Simulation summary

DFT-r2SCAN gives HfH in No. 131 a phonon-limited resistivity at 300 K along the best direction in r2SCAN of 12.80 μΩ cm, a ratio of the highest to the lowest resistivity by direction in r2SCAN of 2.72, a phonon-limited resistivity at 77 K by Ziman's formula in r2SCAN of 4.19 μΩ cm, a rise of the phonon-limited resistivity with temperature at 300 K in r2SCAN of 0.35 % per K, a Drude lifetime of the electrons at 300 K of 12.7 fs and a plasma energy in r2SCAN of 4.17 eV. DFT-r2SCAN predicts that LuRb3F6 in No. 14 has a volume of 20 Å³/atom. phonons alone in PBEsol, at 300 K gives L11 PtAg in R-3m a mean free path of electrons at 300 K of 29.1 nm. DFT-r2SCAN gives C54 TiGe2 in Fddd a logarithmic mean energy of the phonons that couple of 20.4 meV and a product of λ and the phonons' mean square energy in r2SCAN of 167 meV².